DFT results

## Al6AgAu [P4/mmm]
WC results
density of states within about 0.4 eV of the Fermi level: 0.405 states/eV per atom

## nickel trialuminide [Pnma, no. 62]
RPBE+SOC results
density of states within about 0.4 eV of the Fermi level: 0.282 states/eV per atom

## Y$_{3}$ScCu$_{4}$ [Im$\bar{3}$m, no. 229]
PBEsol results
density of states within about 0.4 eV of the Fermi level: 0.736 states/eV per atom
shear modulus (Hill average): 37.39 GPa
Young's modulus (Hill average): 97.35 GPa
highest zone-centre vibration of the computed cell: 177.2 cm⁻¹
Poisson's ratio (Hill average): 0.302
longitudinal speed of sound in a polycrystal: 4.640 km/s

## CaHfNi$_{2}$C$_{2}$ [P$\bar{4}$m2, no. 115], Vac$_{\mathrm{Hf}}^{0}$, 24 atoms per supercell
r2SCAN results
density of states within about 0.4 eV of the Fermi level: 0.413 states/eV per atom

## IrAl3 [P63/mmc]
PBE results
density of states within about 0.4 eV of the Fermi level: 0.228 states/eV per atom

## Ta$_{3}$Al$_{5}$ [Pmmm, no. 47]
LDA results
density of states within about 0.4 eV of the Fermi level: 0.504 states/eV per atom

## Ti$_{2}$CN [R$\bar{3}$m, no. 166], N$_{\mathrm{C}}^{0}$, 28 atoms per supercell
PBEsol results
density of states within about 0.4 eV of the Fermi level: 0.323 states/eV per atom

## HfMoC [P3m1, no. 156], B$_{\mathrm{C}}$, substitution level 1/9
PBE results
density of states within about 0.4 eV of the Fermi level: 0.657 states/eV per atom

## TaVSn2S6TeSe [P3m1]
LDA results
density of states within about 0.4 eV of the Fermi level: 0.416 states/eV per atom
spin polarisation near the Fermi level: 33.78 %
largest spin moment on one atom: 1.125 μB

## Cu$_{3}$Sn [P6$_{3}$/mmc, no. 194], Al$_{\mathrm{Sn}}$, substitution level 1/6
PBE+D3(BJ) results
density of states within about 0.4 eV of the Fermi level: 0.271 states/eV per atom

## W$_{3}$Mo$_{5}$N$_{8}$ [Pm, no. 6], Vac$_{\mathrm{Mo}}^{0}$ (site 4 of 5), 32 atoms per supercell
LDA results
density of states within about 0.4 eV of the Fermi level: 0.362 states/eV per atom

## L10 NiFe [P4/mmm, no. 123], B$_{\mathrm{i}}^{0}$, 32 atoms per supercell
PBEsol results
density of states within about 0.4 eV of the Fermi level: 0.825 states/eV per atom
spin polarisation near the Fermi level: -30.12 %
net spin moment of the cell: 49.23 μB
largest spin moment on one atom: 2.569 μB

## TaWS$_{3}$Se [P3m1, no. 156], As$_{\mathrm{S}}$ (site 2 of 3), substitution level 1/12
rev-vdW-DF2 results
remark: doubtful
density of states within about 0.4 eV of the Fermi level: 0.469 states/eV per atom

## Ni$_{3}$Ag$_{3}$Al$_{2}$ [Pmm2, no. 25]
PBE results
density of states within about 0.4 eV of the Fermi level: 0.589 states/eV per atom
shear modulus (Hill average): 37.26 GPa
Young's modulus (Hill average): 102.0 GPa

## Ga2PSb [P3m1], neutral Sb-on-P antisite, 36-atom cell
PBE+D3(BJ) results
density of states within about 0.4 eV of the Fermi level: 0.074 states/eV per atom

## theta-Al2Cu [I4/mcm], Fe substituting for Cu, 1 in 8
PBEsol results
density of states within about 0.4 eV of the Fermi level: 0.399 states/eV per atom

## La5Sn3Cl [P63/mcm]
LDA results
density of states within about 0.4 eV of the Fermi level: 0.850 states/eV per atom

## Li$_{4}$RhH$_{4}$ [I4/m, no. 87], F$_{\mathrm{H}}$, substitution level 1/16
PBE results
density of states within about 0.4 eV of the Fermi level: 0.137 states/eV per atom

## PdSe2 [Pa-3]
rVV10 results
density of states within about 0.4 eV of the Fermi level: 0.573 states/eV per atom

## rock-salt lanthanum monosulfide
LDA (VWN) results
density of states within about 0.4 eV of the Fermi level: 0.564 states/eV per atom

## SnGe [P3m1, no. 156], Vac$_{\mathrm{Sn}}^{0}$ (site 1 of 3), 24 atoms per supercell
PBEsol results
density of states within about 0.4 eV of the Fermi level: 0.260 states/eV per atom

## TiWCu$_{2}$ [P4mm, no. 99]
PBEsol results
density of states within about 0.4 eV of the Fermi level: 0.921 states/eV per atom

## Nb2AsP [Imm2]
PBE+rVV10L results
remark: doubtful: the average over energy may be far from the value at the Fermi level itself, and can even change the other way
density of states within about 0.4 eV of the Fermi level: 0.289 states/eV per atom

## FePtSi$_{4}$ [R$\bar{3}$m, no. 166], Si$_{\mathrm{i}}^{0}$, 24 atoms per supercell
PBEsol results
density of states within about 0.4 eV of the Fermi level: 0.321 states/eV per atom

## O1-lithium titanium disulfide
optB88-vdW results
density of states within about 0.4 eV of the Fermi level: 0.458 states/eV per atom

## SrAg$_{2}$Ga [R$\bar{3}$m, no. 166]
PBE results
remark: doubtful
density of states within about 0.4 eV of the Fermi level: 0.467 states/eV per atom

## ZrTi2 [P6/mmm]
PBE+SOC results
density of states within about 0.4 eV of the Fermi level: 1.129 states/eV per atom

## Nb$_{2}$W$_{2}$Se$_{5}$Te$_{3}$ [P3m1, no. 156], Vac$_{\mathrm{Se}}^{0}$ (site 5 of 5), 36 atoms per supercell
rev-vdW-DF2 results
density of states within about 0.4 eV of the Fermi level: 0.428 states/eV per atom

## W2B [I4/mcm], C substituting for B, 25% C
PBEsol results
density of states within about 0.4 eV of the Fermi level: 0.556 states/eV per atom

## Nb$_{4}$NiSi [P4/mcc, no. 124], Pt$_{\mathrm{Ni}}$, substitution level 1/4
SCAN results
density of states within about 0.4 eV of the Fermi level: 0.787 states/eV per atom

## TiTaNbC$_{3}$ [P$\bar{3}$m1, no. 164], Sc$_{\mathrm{Ta}}$ (site 2 of 2), with 16.7% scandium
PBEsol results
density of states within about 0.4 eV of the Fermi level: 0.295 states/eV per atom

## TaNbAsP [Imm2, no. 44]
LDA results
density of states within about 0.4 eV of the Fermi level: 0.232 states/eV per atom